DFT results

* chalcopyrite GaLiTe2(110) surface (#122): the study of adsorption in HSE06+D4 (starting from r2SCAN's structures) HSE06+D4 adsorption energy of hydrogen 0.79 eV
* GaTa4B(100) surface (#124): the study of adsorption in HSE06+D4 (starting from r2SCAN's structures) HSE06+D4 adsorption energy of hydrogen -1.22 eV
* SrIn2As2 (P63/mmc), (10-10) surface: the study of adsorption in HSE06+D4 (starting from r2SCAN's structures) HSE06+D4 adsorption energy of hydrogen -0.10 eV
* Ni3ScSi2(11-3) surface (#12): the study of adsorption in HSE06+D4 (starting from r2SCAN's structures) HSE06+D4 adsorption energy of hydrogen -0.87 eV, adsorption energy E_ads of CH3 calculated using HSE06 with the D4 dispersion correction -0.10 eV, difference in adsorption energies (H minus CH3) at the HSE06-D4 level -0.77 eV
* Cu2BeSnTe4 (I-42m), (112) surface, slab: large: the study of adsorption in HSE06+D4 (starting from r2SCAN+rVV10's structures) HSE06+D4 adsorption energy of hydrogen -0.68 eV
* InAsTe3(001) surface (#11): the study of adsorption in HSE06+D4 (starting from r2SCAN+rVV10's structures) (remark: at this coverage) HSE06+D4 adsorption energy of hydrogen 0.83 eV
* ordered FeGe0.5Si0.5(001) surface (#123): the study of adsorption in HSE06+D4 (starting from r2SCAN's structures) HSE06+D4 adsorption energy of hydrogen -0.37 eV
* Al3BC(10-10) surface (#194): the study of adsorption in HSE06+D4 (starting from r2SCAN's structures) (remark: at this coverage) HSE06+D4 adsorption energy of hydrogen -0.21 eV
* Li5GeP3 (C2/c), (100) surface: the study of adsorption in HSE06+D4 (starting from r2SCAN's structures) (remark: at this coverage) HSE06+D4 adsorption energy of hydrogen -0.10 eV, hydrogen adsorption energy minus sulfur adsorption energy using HSE06 with the D4 dispersion correction 0.69 eV
* Hf7N8 (P-1), (212) surface: the study of adsorption in HSE06+D4 (starting from r2SCAN's structures) HSE06+D4 adsorption energy of hydrogen -0.44 eV
* ScBiBa2O6(110) surface (#225): the study of adsorption in HSE06+D4 (starting from r2SCAN's structures) HSE06+D4 adsorption energy of hydrogen -2.43 eV
* Sb2TeSe2 (R-3m), (0001) surface: the study of adsorption in HSE06+D4 (starting from r2SCAN+rVV10's structures) HSE06+D4 adsorption energy of hydrogen 0.96 eV